At the r2SCAN+rVV10 level, wurtzite ZnS doped with 4.17% Cd on the cation sites (stress-free, Zn₄₆Cd₂S₄₈ SQS supercell, one configuration) shows a crystal density of 4.215 g/cm^3, an effective polar phonon frequency for E ⊥ c of 278 cm^-1 and an effective polar phonon frequency for E ∥ c of 275 cm^-1.
According to r2SCAN+rVV10, GeO₂ (amorphous) (based on 5 structures with 108 atoms each) (remark: a learned potential made the glass) has a density of 3.62 g/cm³.